First-principles data

* monoclinic Ba-La-Ir compound BaLa₃Ir (C2/m): r2SCAN magnetic moment 0.00 μB/atom
* rhombohedral silver scandium hafnium selenide (Ag₃Sc₃HfSe₈) (R3̄m): r2SCAN electron density of states mass 1.6 m_e, effective density of conduction states at 300 K 5e+19 per cm³, distance to the next conduction band 0.00 eV, hole mass 0.38 m_e, hole density of states mass 0.76 m_e, effective density of valence states at 300 K 1.7e+19 per cm³
* monoclinic rhodium silicide (RhSi) (P2₁/c): r2SCAN absorption of a small sphere in water (400 to 700 nm) 10 μm²/μm³, absorption of a small sphere in water (700 to 1350 nm) 2.8 μm²/μm³
* CoPdAs (P4/nmm): r2SCAN bulk modulus 175 GPa
* orthorhombic CaGaO(BO₃) (Ccc2): r2SCAN electrons per atom (filled shells, O 2p) 5.0, band centre from the valence band top (filled shells, O 2p) -2.03 eV
* C10H22N4S2 (P21/c): r²SCAN+rVV10 electron effective mass 1.70 m_e
* monoclinic Mo-Pd-Pt compound MoPd₆Pt₂ (C2/m): r2SCAN volume 14.9 Å³/atom
* monoclinic Rb₆I₃Br₂Cl (C2/m): r²SCAN+rVV10 electron effective mass 0.38 m_e
* trigonal Sc-Zr-Zn compound Sc₂ZrZn₃ (P3̄m1): r2SCAN largest spin moment within a sphere 0.31 μB
* triclinic calcium iron oxide (Ca₂Fe₂₂O₃₃) (P1): r²SCAN+U other spins edge below the valence band top 0.34 eV, other spins edge above the conduction band bottom 0.52 eV
* ScZr2Sn (Cmcm): r2SCAN states at the Fermi level 0.43 per eV per atom
* orthorhombic ZrPTe (Immm): HSE06 calculated band gap with spin-orbit coupling 0.00 eV